Calculated properties

PET-OMat-S (machine-learned potential) predicts that Ga2AlPAs2 (I-4m2) has a shear modulus (Hill average) of 41.19 GPa, a Young's modulus (Hill average) of 102.4 GPa, an elastic constant C11 of 129.2 GPa, an elastic constant C12 of 23.01 GPa, an elastic constant C13 of 47.09 GPa and an elastic constant C33 of 105.1 GPa. DFT-PBE predicts that PbGeSi4C4Sn2 (#8) has a volume of 17.9 Å³ per atom. r2SCAN+rVV10 predicts that Ti2NbCN2 (#44) has a density of states within about 0.4 eV of the Fermi level of 0.358 states/eV per atom. DFT-PBEsol predicts that Be substituting for Ga (site 4 of 6) in Ga6PAs5 (P3m1) (1 in 18) (remark: doubtful) has a substitution energy of 0.69 eV. PBE+D3(BJ) predicts that a neutral native Be interstitial in beryllium dibromide (#72) (supercell size: 30 atoms, chemical potential limit: Be-rich) has a formation energy of 2.63 eV. PET-OMat-S+D3(BJ) (machine-learned potential) gives Te substituting for Cl (site 2 of 2) in Li4Cl3Br (Cmmm) (1 in 12) a substitution energy of 4.20 eV. DFT-PBEsol predicts that In4N3Br2Cl (#8) has a mean distance from Cl to its 2 nearest neighbours of 2.561 Å and a mean distance from Br to its 2 nearest neighbours of 2.843 Å. BLYP predicts that a (100) slab of zirconium oxide (t ≈ 9 Å, outermost Zr atoms replaced with Sn) has an ionization energy of 5.64 eV. SevenNet-l3i5 (machine-learned potential) gives SrNi2As2 (100) (#139) (d_slab = 4.2 Å) a surface energy of 0.79 J/m². HSE06@PBE gives a neutral Si-on-Ge antisite in Ge3Si3N8 (#174) (cell size N_atoms = 28) a calculated widest gap near the Fermi level of 4.455 eV and a calculated gap between filled and empty levels of 4.455 eV. DFT-PBE gives a (110)-oriented surface of hafnon (hafnium orthosilicate) (d_slab = 9.3 Å) an ionization energy of 7.89 eV. DFT-PBE predicts that Pb2CGe (11-20) (#160) (d_slab = 4.1 Å) has an ionization energy of 4.40 eV.